Relaxed structures from a DFT study of these cases:
- atomic O on the Al-terminated NiAl(100) surface; 1.5 O atoms/nm²
- subsurface interstitial O under the Al-terminated NiAl(100) surface; 1.5 O atoms/nm²
- inward diffusion of O at the Al-terminated NiAl(100) surface; 1.5 O atoms/nm²
- outward diffusion of O at the Al-terminated NiAl(100) surface; 1.5 O atoms/nm²
- the transition state for diffusion of O into the Al-terminated NiAl(100) surface; 1.5 O atoms/nm²

They can include metastable forms, forms that only their symmetry keeps from distorting, and reference structures, such as a clean host or a free molecule. Many lattices were held, and may come from another functional. Learned potentials proposed many of the starting structures, and made any amorphous part.

A slab (40 Al, 32 Ni and 1 O atoms), relaxed in rev-vdW-DF2 with the first 24 atoms held:
73
Lattice="8.1419 0 0 0 8.1419 0 0 0 25" pbc="T T F"
Al 2.035 0 5.5
Al 6.106 0 5.5
Al 0 2.035 5.5
Al 4.071 2.035 5.5
Al 2.035 4.071 5.5
Al 6.106 4.071 5.5
Al 0 6.106 5.5
Al 4.071 6.106 5.5
Ni 0 0 6.939
Ni 4.071 0 6.939
Ni 2.035 2.035 6.939
Ni 6.106 2.035 6.939
Ni 0 4.071 6.939
Ni 4.071 4.071 6.939
Ni 2.035 6.106 6.939
Ni 6.106 6.106 6.939
Al 2.035 0 8.379
Al 6.106 0 8.379
Al 0 2.035 8.379
Al 4.071 2.035 8.379
Al 2.035 4.071 8.379
Al 6.106 4.071 8.379
Al 0 6.106 8.379
Al 4.071 6.106 8.379
Ni 8.14 0.002 9.835
Ni 2.03 2.03 9.833
Ni 6.104 2.038 9.843
Ni 0.005 4.075 9.833
Ni 4.073 4.068 9.843
Ni 2.038 6.104 9.835
Ni 6.111 6.112 9.833
Ni 4.066 8.137 9.833
Al 6.102 0.009 11.26
Al 4.063 2.028 11.257
Al 8.133 2.04 11.26
Al 2.044 4.065 11.26
Al 6.114 4.079 11.257
Al 0.012 6.118 11.262
Al 4.076 6.098 11.26
Al 2.024 8.13 11.262
Ni 8.126 0.015 12.705
Ni 2.019 2.016 12.668
Ni 6.09 2.052 12.687
Ni 0.016 4.089 12.668
Ni 4.087 4.055 12.687
Ni 2.052 6.089 12.704
Ni 6.126 6.122 12.668
Ni 4.053 8.125 12.668
Al 4.016 1.98 14.128
Al 0.001 2.084 14.131
Al 2.034 4.021 14.132
Al 6.161 4.126 14.129
Al 4.121 6.106 14.132
Al 6.058 8.14 14.132
Al 0.016 6.121 14.152
Al 2.021 8.125 14.151
Ni 8.074 0.068 15.537
Ni 6.048 2.092 15.506
Ni 4.128 4.011 15.507
Ni 2.106 6.036 15.537
Ni 1.966 1.925 15.751
Ni 0.07 4.18 15.754
Ni 6.217 6.175 15.754
Ni 3.963 8.07 15.752
Al 6.068 0.103 16.958
Al 4.069 2.032 16.97
Al 8.039 2.075 16.958
Al 2.139 4.029 16.959
Al 6.108 4.071 16.969
Al 4.112 6.001 16.959
Al 0.081 6.185 17.11
Al 1.958 8.062 17.109
O 1.023 7.12 18.269

A slab (40 Al, 32 Ni and 1 O atoms), relaxed in rev-vdW-DF2 with the first 24 atoms held:
73
Lattice="8.1419 0 0 0 8.1419 0 0 0 25" pbc="T T F"
Al 2.035 0 5.5
Al 6.106 0 5.5
Al 0 2.035 5.5
Al 4.071 2.035 5.5
Al 2.035 4.071 5.5
Al 6.106 4.071 5.5
Al 0 6.106 5.5
Al 4.071 6.106 5.5
Ni 0 0 6.939
Ni 4.071 0 6.939
Ni 2.035 2.035 6.939
Ni 6.106 2.035 6.939
Ni 0 4.071 6.939
Ni 4.071 4.071 6.939
Ni 2.035 6.106 6.939
Ni 6.106 6.106 6.939
Al 2.035 0 8.379
Al 6.106 0 8.379
Al 0 2.035 8.379
Al 4.071 2.035 8.379
Al 2.035 4.071 8.379
Al 6.106 4.071 8.379
Al 0 6.106 8.379
Al 4.071 6.106 8.379
Ni 2.026 2.027 9.826
Ni 6.109 2.031 9.844
Ni 0.001 4.079 9.833
Ni 4.08 4.081 9.826
Ni 2.027 6.105 9.833
Ni 6.117 6.116 9.85
Ni 4.076 8.139 9.844
Ni 8.133 8.132 9.85
Al 4.073 2.034 11.233
Al 6.102 0.005 11.286
Al 8.13 2.039 11.254
Al 2.034 4.073 11.252
Al 6.128 4.075 11.256
Al 0.006 6.1 11.293
Al 4.068 6.119 11.253
Al 2.033 8.121 11.255
Ni 2.01 2.022 12.588
Ni 4.085 4.098 12.587
Ni 0.021 0.009 12.697
Ni 6.132 2.074 12.712
Ni 0.027 4.057 12.723
Ni 2.049 6.08 12.722
Ni 6.098 6.087 12.698
Ni 4.033 8.117 12.712
Al 4.101 2.006 13.996
Al 6.144 8.107 14.116
Al 2.029 0.058 14.179
Al 0.033 2.045 14.193
Al 2.015 4.094 14.21
Al 6.047 4.078 14.179
Al 0.002 6.105 14.177
Al 4.061 6.077 14.19
O 3.118 2.988 15.218
Ni 0.006 0.004 15.638
Ni 4.173 0.01 15.553
Ni 6.097 1.935 15.553
Ni 6.102 6.102 15.635
Ni 8.023 4.078 15.666
Ni 2.029 6.226 15.667
Ni 1.507 2.142 16.249
Ni 3.966 4.601 16.244
Al 3.92 2.189 16.761
Al 2.036 0.056 17.06
Al 6.05 4.073 17.061
Al 8.078 6.168 17.056
Al 6.116 8.132 17.095
Al 1.807 4.303 17.269
Al 7.736 2.031 17.405
Al 4.077 6.511 17.405

A slab (40 Al, 32 Ni and 1 O atoms), relaxed in rev-vdW-DF2 with the first 24 atoms held:
73
Lattice="8.1419 0 0 0 8.1419 0 0 0 25" pbc="T T F"
Al 2.035 0 5.5
Al 6.106 0 5.5
Al 0 2.035 5.5
Al 4.071 2.035 5.5
Al 2.035 4.071 5.5
Al 6.106 4.071 5.5
Al 0 6.106 5.5
Al 4.071 6.106 5.5
Ni 0 0 6.939
Ni 4.071 0 6.939
Ni 2.035 2.035 6.939
Ni 6.106 2.035 6.939
Ni 0 4.071 6.939
Ni 4.071 4.071 6.939
Ni 2.035 6.106 6.939
Ni 6.106 6.106 6.939
Al 2.035 0 8.379
Al 6.106 0 8.379
Al 0 2.035 8.379
Al 4.071 2.035 8.379
Al 2.035 4.071 8.379
Al 6.106 4.071 8.379
Al 0 6.106 8.379
Al 4.071 6.106 8.379
Ni 2.046 2.036 9.841
Ni 6.124 2.035 9.836
Ni 4.074 4.086 9.832
Ni 8.133 4.079 9.837
Ni 2.031 6.107 9.843
Ni 6.09 6.106 9.848
Ni 4.074 8.127 9.832
Ni 8.133 8.134 9.837
Al 0.011 2.035 11.249
Al 4.12 2.036 11.23
Al 2.034 4.099 11.262
Al 6.095 4.076 11.269
Al 4.047 6.106 11.291
Al 8.127 6.106 11.259
Al 2.033 8.116 11.262
Al 6.094 8.135 11.268
Ni 2.139 2.038 12.485
Ni 4.05 0.039 12.74
Ni 6.118 2.034 12.66
Ni 4.051 4.033 12.74
Ni 8.132 4.087 12.695
Ni 2.009 6.109 12.714
Ni 6.056 6.106 12.693
Ni 8.129 8.123 12.693
Al 8.066 2.034 14.065
Al 8.091 6.107 14.112
Al 6.091 0.003 14.157
Al 2.044 0.078 14.202
Al 2.045 3.991 14.203
Al 6.092 4.066 14.156
Al 4.019 6.106 14.165
Al 4.206 2.035 14.269
O 1.721 2.031 14.514
Ni 1.92 6.107 15.534
Ni 8.064 4.193 15.634
Ni 6.025 6.106 15.586
Ni 8.062 8.019 15.638
Ni 4.123 0.005 15.709
Ni 6.36 2.034 15.701
Ni 4.122 4.066 15.707
Ni 2.615 2.036 16.393
Al 0.274 2.036 16.866
Al 2.02 4.205 17.04
Al 4.029 6.105 17.026
Al 2.019 8.007 17.039
Al 6.163 4.154 17.094
Al 8.095 6.105 17.118
Al 6.161 8.056 17.098
Al 4.604 2.036 17.399

A slab (40 Al, 32 Ni and 1 O atoms), relaxed in rev-vdW-DF2 with the first 24 atoms held:
73
Lattice="8.1419 0 0 0 8.1419 0 0 0 25" pbc="T T F"
Al 2.035 0 5.5
Al 6.106 0 5.5
Al 0 2.035 5.5
Al 4.071 2.035 5.5
Al 2.035 4.071 5.5
Al 6.106 4.071 5.5
Al 0 6.106 5.5
Al 4.071 6.106 5.5
Ni 0 0 6.939
Ni 4.071 0 6.939
Ni 2.035 2.035 6.939
Ni 6.106 2.035 6.939
Ni 0 4.071 6.939
Ni 4.071 4.071 6.939
Ni 2.035 6.106 6.939
Ni 6.106 6.106 6.939
Al 2.035 0 8.379
Al 6.106 0 8.379
Al 0 2.035 8.379
Al 4.071 2.035 8.379
Al 2.035 4.071 8.379
Al 6.106 4.071 8.379
Al 0 6.106 8.379
Al 4.071 6.106 8.379
Ni 0 0.002 9.839
Ni 2.033 2.036 9.835
Ni 6.11 2.035 9.836
Ni 0 4.069 9.839
Ni 4.071 4.074 9.835
Ni 2.039 6.106 9.838
Ni 6.105 6.106 9.84
Ni 4.071 8.139 9.835
Al 4.07 2.035 11.232
Al 2.039 0.005 11.261
Al 6.102 0.003 11.263
Al 0.002 2.035 11.259
Al 2.039 4.067 11.261
Al 6.102 4.068 11.263
Al 0.002 6.106 11.256
Al 4.073 6.106 11.259
Ni 2.034 2.036 12.708
Ni 6.11 2.035 12.702
Ni -0.001 4.075 12.672
Ni 4.068 4.074 12.707
Ni 2.035 6.106 12.67
Ni 6.113 6.106 12.675
Ni -0.001 8.137 12.672
Ni 4.068 8.139 12.707
Al 4.077 2.036 14.005
Al 8.131 2.035 14.127
Al 2.021 4.091 14.14
Al 6.124 4.084 14.143
Al 0.011 6.107 14.141
Al 4.077 6.106 14.132
Al 2.02 8.122 14.139
Al 6.125 8.128 14.142
Ni 1.845 2.035 15.635
Ni 6.233 2.035 15.633
Ni 0.012 4.079 15.627
Ni 4.087 4.219 15.636
Ni 2.046 6.107 15.64
Ni 6.137 6.106 15.618
Ni 4.087 7.995 15.635
Ni 0.012 8.134 15.628
O 3.947 2.035 15.807
Al 0.007 6.106 17.002
Al 8.117 2.036 17.063
Al 2.008 4.102 17.072
Al 6.146 4.104 17.059
Al 4.095 6.107 17.052
Al 2.009 8.112 17.072
Al 6.145 8.108 17.059
Al 4.108 2.042 17.618

A slab (40 Al, 32 Ni and 1 O atoms), relaxed in rev-vdW-DF2 with the first 24 atoms held:
73
Lattice="8.1419 0 0 0 8.1419 0 0 0 25" pbc="T T F"
Al 2.035 0 5.5
Al 6.106 0 5.5
Al 0 2.035 5.5
Al 4.071 2.035 5.5
Al 2.035 4.071 5.5
Al 6.106 4.071 5.5
Al 0 6.106 5.5
Al 4.071 6.106 5.5
Ni 0 0 6.939
Ni 4.071 0 6.939
Ni 2.035 2.035 6.939
Ni 6.106 2.035 6.939
Ni 0 4.071 6.939
Ni 4.071 4.071 6.939
Ni 2.035 6.106 6.939
Ni 6.106 6.106 6.939
Al 2.035 0 8.379
Al 6.106 0 8.379
Al 0 2.035 8.379
Al 4.071 2.035 8.379
Al 2.035 4.071 8.379
Al 6.106 4.071 8.379
Al 0 6.106 8.379
Al 4.071 6.106 8.379
Ni 2.035 2.031 9.842
Ni 6.105 2.046 9.841
Ni 0.015 4.074 9.831
Ni 4.056 4.074 9.831
Ni 2.036 6.089 9.847
Ni 6.107 6.123 9.837
Ni 0.009 8.132 9.836
Ni 4.063 8.133 9.837
Al 6.108 0.01 11.247
Al 6.107 4.118 11.229
Al 0.026 2.033 11.263
Al 4.042 2.034 11.262
Al 2.035 4.047 11.292
Al 0.007 6.094 11.269
Al 4.066 6.094 11.268
Al 2.036 8.126 11.26
Ni 6.102 2.137 12.485
Ni 2.033 2.008 12.714
Ni 4.111 4.052 12.741
Ni 8.103 4.05 12.74
Ni 2.037 6.054 12.694
Ni 6.108 6.116 12.66
Ni 0.018 8.129 12.695
Ni 4.057 8.132 12.694
Al 2.036 8.089 14.109
Al 6.107 8.065 14.064
Al 4.152 2.044 14.201
Al 8.063 2.043 14.201
Al 2.036 4.018 14.166
Al 4.075 6.091 14.156
Al 8.138 6.09 14.156
Al 6.107 4.206 14.271
O 6.111 1.719 14.515
Ni 2.037 1.916 15.533
Ni 2.036 6.026 15.586
Ni 0.123 8.06 15.636
Ni 3.949 8.063 15.634
Ni 4.079 4.126 15.708
Ni 8.139 4.123 15.708
Ni 6.105 6.36 15.699
Ni 6.109 2.618 16.392
Al 6.106 0.275 16.864
Al 0.136 2.019 17.038
Al 3.938 2.022 17.039
Al 2.037 4.028 17.024
Al 0.084 6.161 17.098
Al 3.986 6.164 17.099
Al 2.037 8.098 17.118
Al 6.106 4.606 17.405

A slab (40 Al, 32 Ni and 1 O atoms), relaxed in rev-vdW-DF2 with the first 24 atoms held:
73
Lattice="8.1419 0 0 0 8.1419 0 0 0 25" pbc="T T F"
Al 2.035 0 5.5
Al 6.106 0 5.5
Al 0 2.035 5.5
Al 4.071 2.035 5.5
Al 2.035 4.071 5.5
Al 6.106 4.071 5.5
Al 0 6.106 5.5
Al 4.071 6.106 5.5
Ni 0 0 6.939
Ni 4.071 0 6.939
Ni 2.035 2.035 6.939
Ni 6.106 2.035 6.939
Ni 0 4.071 6.939
Ni 4.071 4.071 6.939
Ni 2.035 6.106 6.939
Ni 6.106 6.106 6.939
Al 2.035 0 8.379
Al 6.106 0 8.379
Al 0 2.035 8.379
Al 4.071 2.035 8.379
Al 2.035 4.071 8.379
Al 6.106 4.071 8.379
Al 0 6.106 8.379
Al 4.071 6.106 8.379
Ni 4.057 0.014 9.826
Ni 2.05 2.021 9.826
Ni 6.1 2.039 9.828
Ni 4.074 4.064 9.828
Ni 2.032 6.113 9.828
Ni 0.007 8.139 9.828
Ni 0 4.071 9.86
Ni 6.106 6.107 9.86
Al 6.099 0.049 11.246
Al 0.008 1.987 11.246
Al 2.084 4.063 11.246
Al 4.021 6.113 11.246
Al 4.077 2.042 11.286
Al 6.096 4.061 11.265
Al 0.009 6.116 11.264
Al 2.029 8.135 11.286
Ni 0.178 3.893 12.593
Ni 5.927 6.286 12.591
Ni 4.057 0.013 12.724
Ni 2.049 2.021 12.724
Ni 6.114 2.041 12.73
Ni 4.076 4.077 12.731
Ni 2.03 6.098 12.73
Ni 8.135 8.137 12.731
O 7.122 5.09 13.619
Al 2.043 0.006 14.209
Al 6.074 0.016 14.239
Al 0.034 2.018 14.24
Al 4.064 2.027 14.209
Al 2.052 4.036 14.24
Al 4.054 6.138 14.239
Al 5.976 3.937 14.269
Al 0.134 6.237 14.266
Ni 4.017 0.053 15.732
Ni 2.092 1.979 15.734
Ni 6.19 2.067 15.728
Ni 4.105 4.151 15.727
Ni 2.001 6.024 15.728
Ni 8.062 8.105 15.727
Ni 0.199 3.868 16.025
Ni 5.906 6.303 16.023
Al 6.163 4.125 17.009
Al 8.085 6.047 17.007
Al 4.114 2.074 17.091
Al 1.997 8.099 17.091
Al 6.051 0.135 17.228
Al 0.059 1.893 17.23
Al 2.174 4.012 17.229
Al 3.933 6.16 17.231

A slab (40 Al, 32 Ni and 1 O atoms), relaxed in rev-vdW-DF2 with the first 24 atoms held:
73
Lattice="8.1419 0 0 0 8.1419 0 0 0 25" pbc="T T F"
Al 2.035 0 5.5
Al 6.106 0 5.5
Al 0 2.035 5.5
Al 4.071 2.035 5.5
Al 2.035 4.071 5.5
Al 6.106 4.071 5.5
Al 0 6.106 5.5
Al 4.071 6.106 5.5
Ni 0 0 6.939
Ni 4.071 0 6.939
Ni 2.035 2.035 6.939
Ni 6.106 2.035 6.939
Ni 0 4.071 6.939
Ni 4.071 4.071 6.939
Ni 2.035 6.106 6.939
Ni 6.106 6.106 6.939
Al 2.035 0 8.379
Al 6.106 0 8.379
Al 0 2.035 8.379
Al 4.071 2.035 8.379
Al 2.035 4.071 8.379
Al 6.106 4.071 8.379
Al 0 6.106 8.379
Al 4.071 6.106 8.379
Ni 0 0.007 9.84
Ni 2.029 2.035 9.84
Ni 6.113 2.035 9.84
Ni 0 4.064 9.84
Ni 4.071 0.029 9.857
Ni 4.071 4.042 9.857
Ni 2.006 6.107 9.857
Ni 6.135 6.107 9.857
Al 4.07 6.106 11.037
Al 2.02 0.015 11.288
Al 6.121 0.015 11.288
Al 0 2.035 11.294
Al 4.071 2.036 11.283
Al 2.02 4.056 11.288
Al 6.121 4.056 11.288
Al 0 6.106 11.283
Ni -0.001 0.022 12.743
Ni 2.012 2.036 12.743
Ni 6.128 2.036 12.744
Ni -0.001 4.048 12.744
Ni 4.07 0.167 12.756
Ni 4.07 3.907 12.754
Ni 1.87 6.106 12.755
O 4.075 6.111 12.788
Ni 6.273 6.106 12.754
Al 2.01 0.025 14.239
Al 6.13 0.025 14.239
Al 4.07 2.038 14.244
Al 8.141 2.035 14.237
Al 2.011 4.046 14.239
Al 6.129 4.047 14.239
Al -0.001 6.106 14.245
Al 4.07 6.107 14.534
Ni 4.07 0.027 15.715
Ni 4.07 4.05 15.721
Ni 2.011 6.107 15.716
Ni 6.13 6.107 15.719
Ni 0 0.002 15.778
Ni 2.029 2.036 15.778
Ni 6.109 2.036 15.776
Ni 8.141 4.064 15.775
Al 4.069 2.037 17.118
Al 8.139 2.033 17.123
Al 2.05 4.089 17.12
Al 6.09 4.089 17.12
Al 0.001 6.104 17.119
Al 2.053 8.124 17.12
Al 6.086 8.125 17.119
Al 4.07 6.109 17.251

A slab (40 Al, 32 Ni and 1 O atoms), relaxed in rev-vdW-DF2 with the first 24 atoms held:
73
Lattice="8.1419 0 0 0 8.1419 0 0 0 25" pbc="T T F"
Al 2.035 0 5.5
Al 6.106 0 5.5
Al 0 2.035 5.5
Al 4.071 2.035 5.5
Al 2.035 4.071 5.5
Al 6.106 4.071 5.5
Al 0 6.106 5.5
Al 4.071 6.106 5.5
Ni 0 0 6.939
Ni 4.071 0 6.939
Ni 2.035 2.035 6.939
Ni 6.106 2.035 6.939
Ni 0 4.071 6.939
Ni 4.071 4.071 6.939
Ni 2.035 6.106 6.939
Ni 6.106 6.106 6.939
Al 2.035 0 8.379
Al 6.106 0 8.379
Al 0 2.035 8.379
Al 4.071 2.035 8.379
Al 2.035 4.071 8.379
Al 6.106 4.071 8.379
Al 0 6.106 8.379
Al 4.071 6.106 8.379
Ni 4.068 0.003 9.843
Ni 2.038 2.033 9.843
Ni 6.111 2.041 9.833
Ni 0.001 4.069 9.835
Ni 4.075 4.076 9.833
Ni 2.03 6.101 9.833
Ni 6.104 6.108 9.835
Ni 8.136 8.137 9.833
Al 6.097 0.005 11.26
Al 0.008 2.032 11.26
Al 4.078 2.044 11.257
Al 2.039 4.062 11.26
Al 6.118 4.083 11.263
Al 4.066 6.116 11.26
Al 8.13 6.095 11.263
Al 2.027 8.135 11.257
Ni 4.054 0.017 12.688
Ni 2.05 2.021 12.687
Ni 6.122 2.055 12.668
Ni 0.015 4.055 12.706
Ni 4.089 4.089 12.667
Ni 2.016 6.091 12.668
Ni 6.09 6.123 12.705
Ni 8.124 8.124 12.667
Al 6.106 0.05 14.134
Al 8.137 1.986 14.133
Al 4.125 2.094 14.128
Al 2.084 4.075 14.133
Al 4.021 6.106 14.134
Al 1.977 8.088 14.128
Al 6.119 4.086 14.154
Al 8.126 6.093 14.154
Ni 4.009 0.062 15.499
Ni 2.088 1.982 15.502
Ni 0.066 4.004 15.537
Ni 6.039 6.174 15.538
Ni 6.172 2.144 15.759
Ni 4.178 4.144 15.759
Ni 1.927 6.04 15.759
Ni 8.069 8.034 15.759
Al 2.033 0.004 16.971
Al 5.996 0.039 16.962
Al 0.101 1.997 16.961
Al 4.067 2.038 16.971
Al 2.073 3.969 16.96
Al 4.031 6.216 16.962
Al 6.182 4.15 17.113
Al 8.062 6.03 17.114
O 7.118 5.094 18.27

A slab (40 Al, 32 Ni and 1 O atoms), relaxed in rev-vdW-DF2 with the first 24 atoms held:
73
Lattice="8.1419 0 0 0 8.1419 0 0 0 25" pbc="T T F"
Al 2.035 0 5.5
Al 6.106 0 5.5
Al 0 2.035 5.5
Al 4.071 2.035 5.5
Al 2.035 4.071 5.5
Al 6.106 4.071 5.5
Al 0 6.106 5.5
Al 4.071 6.106 5.5
Ni 0 0 6.939
Ni 4.071 0 6.939
Ni 2.035 2.035 6.939
Ni 6.106 2.035 6.939
Ni 0 4.071 6.939
Ni 4.071 4.071 6.939
Ni 2.035 6.106 6.939
Ni 6.106 6.106 6.939
Al 2.035 0 8.379
Al 6.106 0 8.379
Al 0 2.035 8.379
Al 4.071 2.035 8.379
Al 2.035 4.071 8.379
Al 6.106 4.071 8.379
Al 0 6.106 8.379
Al 4.071 6.106 8.379
Ni 2.036 2.043 9.832
Ni 6.113 2.045 9.825
Ni 0.011 4.081 9.849
Ni 4.064 4.071 9.832
Ni 6.11 6.103 9.844
Ni 0.003 8.136 9.843
Ni 4.061 8.134 9.825
Ni 2.025 6.095 9.85
Al 6.107 8.14 11.233
Al 2.022 0.003 11.253
Al 0.019 2.038 11.254
Al 4.067 2.039 11.252
Al 2.042 4.064 11.293
Al 6.102 4.083 11.253
Al 4.067 6.085 11.256
Al 8.134 6.112 11.286
Ni 6.119 2.062 12.587
Ni 4.043 8.128 12.587
Ni 0.022 0.038 12.712
Ni 2.059 2.022 12.719
Ni 4.084 4.045 12.725
Ni 8.13 4.05 12.695
Ni 2.055 6.116 12.696
Ni 6.067 6.082 12.714
Al 6.134 8.112 13.998
Al 0.036 6.067 14.116
Al 2.065 0.012 14.19
Al 8.082 2.042 14.178
Al 4.044 2.055 14.207
Al 6.095 4.037 14.195
Al 2.034 4.071 14.175
Al 4.063 6.168 14.182
O 5.154 0.956 15.219
Ni 8.138 4.064 15.639
Ni 2.041 6.112 15.636
Ni 6.208 6.118 15.551
Ni 8.129 8.037 15.551
Ni 1.91 2.05 15.662
Ni 4.058 4.194 15.664
Ni 3.541 0.104 16.236
Ni 5.998 2.56 16.25
Al 5.952 0.152 16.762
Al 8.083 2.035 17.061
Al 1.971 4.14 17.061
Al 0.008 6.099 17.089
Al 4.072 6.167 17.059
Al 3.833 2.264 17.258
Al 6.109 4.475 17.394
Al 1.632 8.14 17.396
